DFT results

O6RuTiY in No. 14 was studied in HSE06, where its calculated direct band gap equals 2.41 eV and its calculated Eg^SOC equals 2.36 eV.
Within r2SCAN, GaNi2Sc7 in No. 59 is found to have a transport spin polarization (negative if minority spins dominate) of 0.00 %, a lowest plasma frequency ωp along any direction of 0.39 eV, a largest plasma energy ħω_p along any direction of 1.29 eV, a ρλ product of 56.4 10⁻¹⁶ Ω m², a best-axis ρλ product of 32.5 10⁻¹⁶ Ω m² and a resistivity scaling figure of merit ρ0 × λ (worst axis) of 267.8 10⁻¹⁶ Ω m².
AuCu2 in No. 65 was studied in r2SCAN, where its G equals 43 GPa and its Young's modulus equals 119 GPa.
CdGe2I4Te in No. 164 was studied in a learned potential, harmonic, on a structure that the potential relaxed and DFT didn't, where its minimum optical mode frequency at Γ from a machine-learning force field (MLFF, imaginary modes negative) equals -43 cm^-1, its highest Γ-point phonon frequency without LO-TO splitting (machine-learning potential) equals 182 cm^-1, its minimum phonon frequency over cell-doubling q-points with a machine-learned interatomic potential (negative values denote imaginary frequencies) equals -43 cm^-1, its largest imaginary phonon frequency from a machine-learning potential (given as negative, 0 if none) equals -43 cm^-1 and its maximum phonon frequency (machine-learning potential) equals 182 cm^-1.
tetragonal PbTiO3 in P4mm was studied in r2SCAN with the gap of HSE06, with independent particles, where its imaginary refractive index k of the film at 248 nm equals 0.83 and its Re(ñ) of the film at 248 nm equals 3.17.
AsPt6SbTe2 in No. 160 was studied in r2SCAN+D4, where its G equals 26 GPa and its Young's modulus equals 71 GPa.
CaSnN2 in I41/amd was studied in r2SCAN+rVV10, where its mean atomic volume equals 13 Å^3/atom.
Within HSE06, SnPo in Fm-3m is found to have a calculated band gap of 0.0 eV.